[r2SCAN meta-GGA] α-gallium mononitride, K_Ga, net magnetization 1 μB (q = +1), 2 μB (q = 0) (remark: the spin is unsure; may be a broken-symmetry spin state; other motions may carry the capture; such barriers missed their lab check, and real ones can be far lower): Marcus barrier for electron capture in charge state +1 = 2.28 eV
[HSE06 hybrid DFT] 4H-SiC (P63mc), Os on Si's site, on the quasi-cubic site of Si, net spin 1 μB at charge +1 and 0 μB at charge 0, in a metastable form at charge 0 (remark: such barriers missed their lab check, and real ones can be far lower): Marcus barrier height for hole trapping at the defect with charge 0 = 0.77 eV
[HSE06 hybrid DFT] baddeleyite-type hafnium(IV) oxide, C_O, O site with Hf coordination number 3 and average bond distance 2.08 Å, supercell moment 1 μB for charge +1, 0 μB for charge 0, metastable atomic arrangement for charge 0 (remark: it has rearranged away from the named sites; one charge is never the lowest (negative U); the carrier changes its orbital on the way; the host also self-traps holes; such barriers missed their lab check, and real ones can be far lower): Marcus barrier height for hole trapping at the defect with charge 0 = 0.70 eV
[r2SCAN meta-GGA] beta-trisilicon tetranitride (P6₃/m), Rhᵢ, net magnetization 1 μB (q = +2), 2 μB (q = +1) (remark: from an extrapolated curve; such barriers missed their lab check, and real ones can be far lower): Marcus barrier height for hole trapping at the defect with charge +1 = 0.17 eV
[HISS] monoclinic ZrO2 (P21/c), Os on Zr's site, net spin 2 μB at charge +2 and 3 μB at charge +1 (remark: a lower electronic state was found; the carrier changes its orbital on the way; the host also self-traps holes; such barriers missed their lab check, and real ones can be far lower): Marcus barrier height for hole trapping at the defect with charge +1 = 0.00 eV
[DD-r²SCAN] c-elemental silicon, nearest-neighbor Pt_Si–Naᵢ pair, net magnetization 1 μB (q = +2), 0 μB (q = +1) (remark: the spin is unsure; the pair isn't bound at some charges; other motions may carry the capture; the carrier changes its orbital on the way; such barriers missed their lab check, and real ones can be far lower): Marcus barrier for electron capture in charge state +2 = 1.86 eV
[HISS] quartz (silicon(IV) oxide) (P3₂21), nearest-neighbor Sn_Si–v_O pair, net magnetization 0 μB (q = +2), 1 μB (q = +1) (remark: it has rearranged away from the named sites; one charge is never the lowest (negative U); an unsure charge correction; other motions may carry the capture; the carrier changes its orbital on the way; one vibration describes it poorly; such barriers missed their lab check, and real ones can be far lower): Marcus barrier for electron capture in charge state +2 = 1.15 eV
[HSE06 hybrid DFT] monoclinic gallium sesquioxide, Mn_Ga, Ga site surrounded by 6 O atoms averaging 2.00 Å away, m_tot(q = 0) = 4 μB, m_tot(q = -1) = 5 μB (remark: the host also self-traps holes; such barriers missed their lab check, and real ones can be far lower): Marcus barrier height for hole trapping at the defect with charge -1 = 0.68 eV
[DD-r²SCAN] zinc-blende SiGe, Pt_Si, ordered-alloy cell, N↑ − N↓ equivalent to 2 μB with defect charge 0 and 1 μB with defect charge -1 (remark: the same atoms are lower as another defect; the spin is unsure; other motions may carry the capture; the carrier changes its orbital on the way; such barriers missed their lab check, and real ones can be far lower): Marcus barrier for electron capture in charge state 0 = 0.16 eV